DFT results

a 6-layer stack of BN in Ab Bc Ca Bc Ab Bc stacking, sites lettered from the bottom, anions in capitals
functional: rev-vdW-DF2 with spin-orbit coupling
remark: not checked against measurements
electrostatic potential offset of layer 2 relative to layer 1 (averaged over each layer's atoms, layers labelled from the bottom): 163.0 mV
electrostatic potential offset of layer 3 relative to layer 2 (averaged over each layer's atoms, layers labelled from the bottom): 137.4 mV
electrostatic potential offset of layer 4 relative to layer 3 (averaged over each layer's atoms, layers labelled from the bottom): -136.0 mV
electrostatic potential offset of layer 5 relative to layer 4 (averaged over each layer's atoms, layers labelled from the bottom): -138.1 mV
electrostatic potential offset of layer 6 relative to layer 5 (averaged over each layer's atoms, layers labelled from the bottom): 103.0 mV

3-layer stack of α-In2Se3-type In2S3 (fourfold side up) in AcBbA BaCcB CbAaC stacking, stacking sequence read from the bottom up, capital letters denote anions
functional: rev-vdW-DF2 with spin-orbit coupling
remark: not checked against measurements; rough, as the gap is nearly or fully closed
electrostatic potential offset of layer 2 relative to layer 1 (averaged over each layer's atoms, layers labelled from the bottom): 711.8 mV
electrostatic potential offset of layer 3 relative to layer 2 (averaged over each layer's atoms, layers labelled from the bottom): 741.8 mV

5-layer stack of InSe in AbbA CaaC AbbA BccB CaaC stacking, stacking sequence read from the bottom up, capital letters denote anions
functional: r²SCAN+rVV10
remark: not checked against measurements
electrostatic potential offset of layer 2 relative to layer 1 (averaged over each layer's atoms, layers labelled from the bottom): 16.8 mV
Δn_e transferred upwards from layer 1 to layer 2: -0.46 ×10¹² cm⁻²
electrostatic potential offset of layer 3 relative to layer 2 (averaged over each layer's atoms, layers labelled from the bottom): -0.4 mV
Δn_e transferred upwards from layer 2 to layer 3: 0.31 ×10¹² cm⁻²
electrostatic potential offset of layer 4 relative to layer 3 (averaged over each layer's atoms, layers labelled from the bottom): -1.7 mV
Δn_e transferred upwards from layer 3 to layer 4: 0.31 ×10¹² cm⁻²

4L GaSe (AbbA BccB CaaC AccA stacking), stacking sequence read from the bottom up, capital letters denote anions
functional: r²SCAN+rVV10
remark: not checked against measurements
electrostatic potential offset of layer 2 relative to layer 1 (averaged over each layer's atoms, layers labelled from the bottom): -10.7 mV
Δn_e transferred upwards from layer 1 to layer 2: 0.60 ×10¹² cm⁻²
electrostatic potential offset of layer 3 relative to layer 2 (averaged over each layer's atoms, layers labelled from the bottom): -18.2 mV
Δn_e transferred upwards from layer 2 to layer 3: 0.64 ×10¹² cm⁻²
electrostatic potential offset of layer 4 relative to layer 3 (averaged over each layer's atoms, layers labelled from the bottom): -7.0 mV
Δn_e transferred upwards from layer 3 to layer 4: 0.02 ×10¹² cm⁻²